We ran r2SCAN on Nb3 S2 (I4/mmm) and found that its mass per unit volume is 6.28 g cm⁻³, its energy above the lowest-energy combination of other phases is 68 meV/atom, its cohesive energy (E_coh) is 5.91 eV atom⁻¹ and its N(EF) is 0.35 per eV per atom.
We ran r2SCAN+rVV10 on C3 N2 Zr8(110) surface (C2/m) and found that its electron work function is 3.28 eV.
When Cs2 Pb2 Te3 (C2/c) is calculated with r2SCAN+rVV10, the bulk modulus K is 20 GPa.
When the (0001) surface of SrAl2O4 (P6322) (atoms: as cut) is calculated with r2SCAN+rVV10 (remark: from the mean of two faces 1.4 eV apart), the IE (semilocal DFT) is 4.64 eV and the electron affinity (semilocal DFT) is 0.65 eV.
We ran r2SCAN+rVV10 on Ge1 Hg1 Sb2 (I-42d) and found that its heat of formation is 0.10 eV atom⁻¹.
When Cd3Te2S (Cc) is calculated with r2SCAN+rVV10, the heat of formation is -0.59 eV atom⁻¹.
When epsilon1-Cu3Ge is calculated with r2SCAN+rVV10, the average volume per atom is 12.2 Å³/atom.
We ran r2SCAN, harmonic on CuAl2-type Zr2Ni and found that its lowest zone-centre optical mode frequency calculated with r2SCAN (negative if imaginary) is 123 cm^-1, its maximum Γ-point phonon frequency ω_max (r²SCAN, no non-analytic term correction) is 207 cm^-1, its lowest r2SCAN vibrational frequency among modes that double the unit cell (negative for an imaginary mode) is 52 cm^-1, its largest-magnitude imaginary frequency in the r2SCAN phonon spectrum (shown as negative, 0 if none) is 0 cm^-1, its maximum phonon frequency (r2SCAN) is 207 cm^-1 and its average phonon frequency ⟨ω⟩ calculated with r2SCAN is 143 cm^-1.